corundum (Al2O3), complex of Mg replacing Al and Ge replacing Al (MgAl–GeAl), defect charge -1, electron spin 1/2, point symmetry ~C3; DD-PBE0 on HSE06 geometries (remark: this charge is never the stable one); N↑ − N↓ summed over all Al atoms 0.02 electrons; N↑ − N↓ summed over all Ge atoms 0.41 electrons; N↑ − N↓ summed over all Mg atoms 0.00 electrons; N↑ − N↓ summed over all O atoms 0.58 electrons
Hf1 O2 (Pca21, No. 29), W replacing Hf (WHf), spin-polarized, total moment 2 μB at charge state 0 and 3 μB at charge state -1; HSE06 (remark: such barriers missed their lab check, and real ones can be far lower); height of the crossing point above the initial-state minimum in the configuration coordinate diagram, electron capture at q = 0 0.00 eV; Marcus barrier height for electron trapping at the defect with charge 0 0.00 eV; hole capture barrier from Marcus theory (initial charge state -1) 2.14 eV